Calculated properties

Q: What does r²SCAN+rVV10 give for orthorhombic perovskite LaMnO3?
A: The net magnetic moment is 0.80 μB/atom.

Q: What does r²SCAN give for LuRhSe3 (Pnma)?
A: The density is 8.37 g/cm³, the energy above competing phases is 95 meV/atom and the cohesive energy is 4.68 eV/atom.